Simulation summary

* Ga-doped tetragonal (P42/nmc) ZrO2 with Ga on 12.5% of cation sites and compensating vacancies on 3.12% of O sites, clamped to the polar phase's (001) plane at -2% biaxial strain, in its own lowest orientation, one quasi-random Zr28Ga4O62 cell: r²SCAN+rVV10 (remark: this method missed its lab check; the tetragonal cell is distorted, and is tetragonal only on average) total energy referenced to the monoclinic film -10.7 meV per formula unit
* clean (0001) surface of ruthenium, band of the O-C stretch of CH2 bonded to O and Ru (mixed with the wag of CH2 bonded to O and Ru; one mode per cell) at the reacting site after the step OMe* → H2C=O* + H* (earlier: OMe is adsorbed alone), 1.0 nm² cell: rev-vdW-DF2 (remark: the product may have lower forms) average length of the bonds undergoing the stretching vibration 1.406 Å
* amorphous InGaZnO_x (In/Ga/Zn molar ratio 5/1/6), Ga atom (with a share of the trapped electrons; neighbours O at 1.91, 1.92 and 2.02 Å; nearest metal Zn at 2.54 Å; 1.55 Å from the defect) at an O vacancy with one H 2.7 Å away (charge -1; as H on metal; the missing O was bonded to 1 In, 1 Ga and 1 Zn; the metals nearest to the vacant site are Ga at 1.6 Å, Zn at 1.7 Å, In at 2.3 Å, Zn at 3.2 Å and Zn at 3.7 Å): DFT-r2SCAN (remark: a learned potential made the glass; it may ionize in a larger cell; metals trap two of the electrons, and in HSE06 such forms are almost never as stable as charge +1) Δn_s in the atomic sphere relative to the same atom without the defect 0.13
* hydroxylated (-111) face of monoclinic-phase HfO2 bearing 2.3 terminal and 2.3 bridging OH groups per square nanometer, surface Hf atom (bonded to 6 O, and to N of the adsorbate; 1.5 Å below the adsorbate-free surface's top heavy atom; one of 2 alike) beside the adsorbed product of the step O-H* + Ta(NtBu)(NEt2)3 → O-Ta(NtBu)(NEt2)2* + HNEt2, coverage 0.76 per nm²: r²SCAN+rVV10 (remark: the product may have lower forms) distance from Hf to its nearest bonded O neighbour 2.05 Å, largest bonded Hf–O distance 2.22 Å, Hf–N bond length to the adsorbate 2.24 Å
* clean α-Al2O3(0001), intact adsorbed HNEt2, coverage 0.73 per nm²: r²SCAN on r²SCAN+rVV10 geometries vacuum level with the adsorbate relative to that of the adsorbate-free surface -0.69 eV
* clean (0001) surface of titanium, surface Ti atom (bonded to H and 9 Ti, and to O of the adsorbate; 0.1 Å above the adsorbate-free surface's top heavy atom) beside the adsorbed product of the step H2O → OH* + H* (H2O dissociates at a bond to H), coverage 0.84 per nm²: r²SCAN+rVV10 (remark: the product may have lower forms) d_Ti-H 1.98 Å, min. Ti-Ti bond distance 2.80 Å, largest bonded Ti–Ti distance 2.98 Å, Ti–O bond length to the adsorbate 2.10 Å
* β-ZrF4 (-111) facet, ligand transfer F* + SiBr4 → Br* + SiFBr3, which hands Br to a top Zr atom (originally bonded to 6 F), 1.80 nm² cell: r²SCAN+rVV10 difference in zero-point energy between the transition state and the adsorbed state (TS minus adsorbed) 0.01 eV, change in zero-point energy from the separated reactants to the transition state 0.02 eV, ZPVE correction to the adsorption energy before reaction 0.01 eV, ZPVE correction to ΔE_rxn (separated products relative to separated reactants) 0.02 eV
* amorphous InGaZnO_x (In/Ga/Zn molar ratio 1/1/2), O atom (neighbours Zn at 1.96 Å (which has 4 O), Zn at 1.99 Å (3 O), Zn at 2.05 Å (4 O), In at 2.08 Å (6 O); 2.52 Å from the defect) at an O vacancy with one H 2.1 Å away (charge -1; as H on metal; the missing O was bonded to 2 Ga and 1 Zn; the metals nearest to the vacant site are Ga at 1.4 Å, Ga at 1.4 Å, Zn at 2.1 Å, In at 3.1 Å and Zn at 3.1 Å): HSE06 ΔSCF on r²SCAN geometries (remark: not checked against measurements; a learned potential made the glass; metals trap two of the electrons, and in HSE06 such forms are almost never as stable as charge +1; without the cell's charged background, about 0.2 eV higher per unit of positive charge) XPS chemical shift ΔE_b of the O 1s level relative to its mean in the defect-free film -1.03 eV
* a-GaZnO (Ga:Zn = 1:2), O atom (bonded to 1 Ga and 3 Zn; 3.10 Å from the defect) at an O vacancy with one H 3.8 Å away (charge -1; as H on metal; the missing O was bonded to 2 Ga and 1 Zn; the metals nearest to the vacant site are Zn at 1.7 Å, Ga at 1.8 Å, Zn at 2.1 Å, Zn at 2.4 Å and Zn at 2.8 Å): LAK on r²SCAN geometries (remark: such values missed their lab check; a learned potential made the glass; metals trap two of the electrons, and in HSE06 such forms are almost never as stable as charge +1) ¹⁷O quadrupolar coupling constant C_Q 1.77 MHz
* 2H-aluminium nitride, As on the Al site, net spin 1 μB at charge -3 and 0 μB at charge -4: HISS (remark: one charge is never the lowest (negative U); an unsure charge correction; such values missed their lab check) reorganisation energy λ for q = -3, starting at the q = -4 equilibrium geometry 0.92 eV, Huang–Rhys factor S for relaxation in charge state -3 from the geometry of charge state -4 17, 1D effective phonon energy ħΩ, charge -3, -3/-4 CCD 47 meV, reorganisation energy λ for q = -4, starting at the q = -3 equilibrium geometry 1.02 eV, Huang–Rhys factor S for relaxation in charge state -4 from the geometry of charge state -3 19, 1D effective phonon energy ħΩ, charge -4, -3/-4 CCD 48 meV
* gas-phase protonolysis of CpRu(CO)2Et by PH3, giving Ru(C2H5)(PH2)(CO)2 and CpH: transition-state theory with Eckart tunneling on ωB97M-V//ωB97X-D3(BJ) (remark: this method missed its lab check on rates) log10(k_∞/cm³ molecule⁻¹ s⁻¹) at 100 °C -36.3, log10(k_∞/cm³ molecule⁻¹ s⁻¹) at 200 °C -31.5, log10(k_∞/cm³ molecule⁻¹ s⁻¹) at 300 °C -28.4, log10(k_∞/cm³ molecule⁻¹ s⁻¹) at 400 °C -26.1
* ligand-exchange pathway from SnHCl3 + SiH4 to SnH2Cl2 + SiH3Cl in the gas phase: ωB97X-D3(BJ) interatomic distance R(Sn-H) of the newly created bond in the first product 1.69 Å, Mayer's bond order for the new tin-hydrogen bond in the first-listed product 0.93, partial atomic charge (Hirshfeld) on Sn in product 1 0.52 e, length of the new silicon–chlorine bond in the second reaction product 2.05 Å, Mayer bond order of the new Si-Cl bond in the second product 1.13, Hirshfeld atomic charge of Si in the second reaction product 0.34 e
* a-GeSe2, reaction Ge-Se + NH3 → Ge-NH2 + H-Se of one molecule with one Ge-Se bond, at one 2.38 Å bond picked as typical, with the attacked Ge bonded to 4 Se, and the leaving Se to 2 Ge at an angle of 80° to the bond, in the product: r²SCAN+rVV10 (remark: a learned potential made the glass) atoms-in-molecules (AIM) charge on the Ge undergoing attack 1.31 e, q_Bader(leaving Se) -0.12 e, net Bader charge on the reacting molecule's N -1.32 e, partial charge (Bader) on the transferred H -0.05 e
* unsupported (111) thin film of fluorite-structured CeO2 (Fm-3m) with 6 cation layers, 1×2 cell, bare, doped with 2 Y for Ce and 1 O vacancy per 102 Å² cell, dopants in the second cation layer: r²SCAN on r²SCAN+rVV10 geometries (remark: not checked against measurements) solution energy (taking up bixbyite Y2O3 and giving off fluorite CeO2) 0.228 eV per Y, doping-induced change in the vacuum level difference (dopant-side surface minus opposite surface) -0.42 eV
* the reaction Co(iPr-amd)2(g) + 24 N2O(g) → Co(s) + 12 CO2(g) + 4 HCN(g) + 15 H2(g) + 24 N2(g), iPr-amd: N,N'-diisopropylacetamidinate: optB88-vdW//rev-vdW-DF2 (remark: this method missed its lab check, putting depositions too far uphill) ZPE-uncorrected reaction energy (electronic energies only) -45.97 eV, ΔG_rxn (200 °C, each gas at 1 bar) -70.32 eV, ΔG_rxn (300 °C, each gas at 1 bar) -74.48 eV, ΔG_rxn (400 °C, each gas at 1 bar) -78.72 eV
* WSi2 (tungsten silicide) (space group I4/mmm), Pd diffusing by the vacancy mechanism, on Si's site, paired with a vacancy of Si, rich limits set by the pure elements or spontaneous vacancies, ignoring other compounds: optB86b-vdW on r²SCAN geometries (remark: the same calculation in r2SCAN missed its lab check; may not be converged with the cell's size; diffusion in real samples may be far faster) diffusion activation energy at the equilibrium vacancy concentration under W-rich conditions 2.21 eV, diffusion activation energy at the equilibrium vacancy concentration under Si-rich conditions 2.67 eV